First-principles data

compound & case & theory & remark & C_Q(¹⁷O) [MHz] & electric field gradient asymmetry parameter \\
\hline
amorphous InGaZnO4 & O atom (bonded to 1 In, 1 Ga and 1 Zn; 3.82 Å from the defect) at interstitial H (charge -1; as H on metal; nearest metals Ga at 1.6 Å, Zn at 1.8 Å, Zn at 2.9 Å, Ga at 3.1 Å and Zn at 3.5 Å) & r2SCAN & such values missed their lab check; a learned potential made the glass; usually not the lowest form at this charge; includes a lasting rearrangement of the glass; the sign means little, as η is near 1 & -4.75 & 0.90 \\